{"formula": "Ag4CuAl5", "sg": "P-6m2", "case": "[0001] axis strained uniaxially by -0.75%", "xc": "PBEsol", "density of states within about 0.2 eV of the Fermi energy [states/eV per atom]": 0.262, "uniaxial stress (+ tensile, − compressive) [GPa]": -1.318}
{"formula": "CdHg2Zn5Se8", "sg": "Pm", "xc": "PET-OMat-S (machine-learned potential)", "remark": "without LO-TO splitting", "highest phonon wavenumber at q = 0 (without LO–TO splitting) [cm-1]": 211}
{"formula": "antimony(III) telluride", "case": "2D form, +1.5% equibiaxial in-plane strain", "xc": "PBEsol+D3(BJ)", "electron affinity χ [eV]": 4.54}
{"formula": "WSSe", "case": "2D form, +0.75% equibiaxial in-plane strain", "xc": "PBE", "elastic strain energy [meV/atom]": 1.728, "average in-plane stress (tensile positive) [N/m]": 1.168}
{"formula": "WCrB8", "sg": "C2/m", "xc": "PBE", "formation energy from the elements [eV atom⁻¹]": -0.19}
{"formula": "TaNbRu2", "sg": "P4/mmm", "case": "-1.5% biaxial strain in the (100) plane", "xc": "PBE", "density of states within about 0.2 eV of the Fermi energy [states/eV per atom]": 0.908}
{"formula": "molybdenum ditelluride", "case": "2D form", "xc": "PBE", "electron affinity χ [eV]": 3.79}
{"formula": "YBiV2O8", "sg": "I-4", "xc": "RPBE", "reciprocal of the direction-averaged inverse hole effective mass [m₀]": 1.550}